Computed values

formula	space group	case	functional	remark	result
monoclinic KTlCu4Nb2S8	Pm, monoclinic	+1% biaxial strain parallel to (100)	PBEsol	-	energy relative to the unstrained cell 0.579 meV/atom; mean in-plane stress, positive in tension 0.393 GPa
monoclinic Cd2Si2PSbAs2	C2, monoclinic	+1% strain applied along the [010] axis	r2SCAN	-	energy relative to the unstrained cell 0.509 meV/atom; uniaxial stress, positive in tension 0.663 GPa
CsNaPdH2	I4mm	+1.5% biaxial strain in the (001) plane	r2SCAN	-	energy relative to the unstrained cell 1.171 meV/atom; mean in-plane stress, positive in tension 0.544 GPa
monoclinic HfS3	P21/m, monoclinic	+3% strain applied along the [010] axis	r2SCAN+D3(BJ)	-	energy relative to the unstrained cell 8.530 meV/atom; uniaxial stress, positive in tension 4.397 GPa
cubic CaPdF6	Fm-3m, cubic	+2% biaxial strain parallel to (111)	vdW-DF-cx	-	energy relative to the unstrained cell 1.481 meV/atom; mean in-plane stress, positive in tension 0.644 GPa
tetragonal MgIn2Se4	I-42m, tetragonal	-0.8% biaxial strain parallel to (110)	r2SCAN	-	energy relative to the unstrained cell 0.839 meV/atom; mean in-plane stress, positive in tension -0.592 GPa
rhombohedral ZnHgTi2O6	R3, rhombohedral	+2.4% uniaxial deformation along [0001], cell otherwise fixed	PBEsol	-	energy relative to the unstrained cell 3.882 meV/atom; uniaxial stress, positive in tension 4.567 GPa
4H-ZnS	-	+2.4% uniaxial deformation along [11-20], cell otherwise fixed	r2SCAN	-	energy relative to the unstrained cell 4.395 meV/atom; uniaxial stress, positive in tension 2.941 GPa
orthorhombic NiGe	Pnma, orthorhombic	+1.5% strain applied along the [010] axis	r2SCAN	doubtful	energy relative to the unstrained cell 0.846 meV/atom
triclinic CdAlGaSe3Te	P1, triclinic	+3% biaxial strain parallel to (100)	PBEsol	-	energy relative to the unstrained cell 9.604 meV/atom; mean in-plane stress, positive in tension 1.831 GPa
L12 NbIr3	-	+3% uniaxial deformation along [110], cell otherwise fixed	PET-MAD-S 1.6 (machine-learned potential)	-	energy relative to the unstrained cell 21.36 meV/atom; uniaxial stress, positive in tension 14.45 GPa
orthorhombic CaS3	Aea2, orthorhombic	-0.75% biaxial strain parallel to (001)	GAM	-	energy relative to the unstrained cell 0.469 meV/atom; mean in-plane stress, positive in tension -0.369 GPa